Computed values

When Hg2Zn3Se2STe2 in P1 (Cm order with 54% unlike pairs) is calculated with HSE06 (remark: doubtful: it includes the strain energy of another functional's geometry), the total energy with respect to the Cm configuration with 46% unlike-atom pairs is 0.949 meV atom⁻¹.